First-principles data

At the LDA level, ZrNbN2 (P4/mmm) shows a computed band-gap energy of 0.00 eV.